{"compound": "film of Ir (110) [Fm3̄m] on Na₂S (110) [Fm3̄m], lattice match 2", "method": "r2SCAN+rVV10", "minimum distance across the interface d_min [Å]": 2.42, "dipole-induced potential shift at the interface [eV]": 2.88}
{"compound": "Fm-3m Ni(110) on Fm-3m CaO(100), fit 2", "method": "r2SCAN+rVV10", "minimum distance across the interface d_min [Å]": 2.06, "dipole-induced potential shift at the interface [eV]": 2.22}
{"compound": "film of MnGa (001) [P4/mmm] on Cr₂AlC (0001) [P6₃/mmc]", "method": "r2SCAN+rVV10", "minimum distance across the interface d_min [Å]": 2.38}
{"compound": "film of MgTi₂O₅ (110) [Cmcm] on In₂O₃ (100) [Ia3̄]", "method": "r2SCAN+rVV10", "minimum distance across the interface d_min [Å]": 1.80}
{"compound": "film of In (001) [I4/mmm] on Bi₄Ge₃O₁₂ (100) [I4̄3d]", "method": "r2SCAN+rVV10", "minimum distance across the interface d_min [Å]": 2.15, "dipole-induced potential shift at the interface [eV]": -1.09}
{"compound": "film of Nb₃Ge (110) [Pm3̄n] on CaTiO₃ (100) [Pnma]", "method": "r2SCAN+rVV10", "minimum distance across the interface d_min [Å]": 2.02, "dipole-induced potential shift at the interface [eV]": -0.297}
{"compound": "film of Na (100) [Im3̄m] on SrTe (100) [Fm3̄m]", "method": "r2SCAN+rVV10", "minimum distance across the interface d_min [Å]": 3.05, "dipole-induced potential shift at the interface [eV]": 0.225}
{"compound": "film of TaS₂ (0001) [P6₃/mmc] on LiI (100) [Fm3̄m]", "method": "r2SCAN+rVV10", "minimum distance across the interface d_min [Å]": 3.66, "dipole-induced potential shift at the interface [eV]": 0.315}
{"compound": "film of Fe₂B (001) [I4/mcm] on ZrO₂ (001) [P4₂/nmc]", "method": "r2SCAN+rVV10", "minimum distance across the interface d_min [Å]": 1.41, "dipole-induced potential shift at the interface [eV]": 0.910}
{"compound": "film of BaNb₄O₆ (001) [P4/mmm] on CaPdF₆ (112̄0) [R3̄]", "method": "r2SCAN+rVV10", "minimum distance across the interface d_min [Å]": 2.41, "dipole-induced potential shift at the interface [eV]": -5.91}
{"compound": "P63/mmc C(0001) on R-3 ZnPdF6(0001)", "method": "r2SCAN+rVV10", "minimum distance across the interface d_min [Å]": 2.92, "dipole-induced potential shift at the interface [eV]": -3.86}
{"compound": "film of Hf₂Ge (101) [I4/mcm] on Rb₂S₃ (100) [Cmc2₁]", "method": "r2SCAN+rVV10", "minimum distance across the interface d_min [Å]": 2.36, "dipole-induced potential shift at the interface [eV]": -0.658}
{"compound": "P-3m1 Pr2O2S(01-11) on Fd-3m Si(100)", "method": "r2SCAN+rVV10", "minimum distance across the interface d_min [Å]": 1.70, "dipole-induced potential shift at the interface [eV]": -2.05}
{"compound": "film of Al (110) [Fm3̄m] on InSe (0001) [R3m]", "method": "r2SCAN+rVV10", "minimum distance across the interface d_min [Å]": 2.88, "dipole-induced potential shift at the interface [eV]": -0.0902}
{"compound": "film of W₂C (101) [Pbcn] on SrSi₆N₈ (110) [Imm2], lattice match 2", "method": "r2SCAN+rVV10", "minimum distance across the interface d_min [Å]": 1.83}
{"compound": "film of RbGeI₃ (100) [Pm3̄m] on Si (100) [Fd3̄m]", "method": "r2SCAN+rVV10", "minimum distance across the interface d_min [Å]": 2.51, "dipole-induced potential shift at the interface [eV]": 0.982}